Calculated properties

Mg2Zn2S3Se (Cmm2, orthorhombic) by HSE06 -> atomic volume 22.1 Å^3/atom
Y10PN (P2/m, monoclinic) by PET-OMat-S (machine-learned potential) -> atomic volume 28.7 Å^3/atom